{"formula": "single Ni adatom on a pseudomorphic Ni bilayer on the Cu(100) surface", "xc": "DFT (PBEsol)", "remark": "the same calculation in r2SCAN+rVV10 missed its lab check on metal adatoms; the added element's arrangement is assumed", "adatom adsorption energy, E_ads = E(slab+atom) − E(slab) − E(atom) [eV]": -4.680}
{"formula": "individual Ru adatom on a one-atom-thick Au overlayer lattice-matched to its Ru(0001) substrate", "xc": "RPBE", "remark": "the same calculation in r2SCAN+rVV10 missed its lab check on metal adatoms; the added element's arrangement is assumed", "adatom adsorption energy, E_ads = E(slab+atom) − E(slab) − E(atom) [eV]": -2.237}
{"formula": "single Ru atom adsorbed on a pseudomorphic W bilayer on Mo(110)", "xc": "DFT (PBEsol)", "remark": "the same calculation in r2SCAN+rVV10 missed its lab check on metal adatoms; the added element's arrangement is assumed", "adatom adsorption energy, E_ads = E(slab+atom) − E(slab) − E(atom) [eV]": -7.464}